lone Al adatom at a step of Rh(100) whose edge runs along a close-packed row | r2SCAN+rVV10 (remark: the program warned about an electronic state; the slab's magnetism may be an artefact) | total-energy difference, adatom at the base of the step minus adatom on the terrace -0.411 eV
reaction Ir(EtCp)(cod)* → Ir(cyclo[C(CHCH3)CHCHCHCH])(cod)* + H* on Ir(111) precovered with 3.7 CO per nm², 1.61 nm² cell, cod: 1,5-cyclooctadiene | optB88-vdW//rev-vdW-DF2 (remark: the same calculation in rev-vdW-DF2 missed its lab check on clean surfaces' barriers; any barrier to entering the layer is left out) | ETS relative to the gas-phase reactant -0.89 eV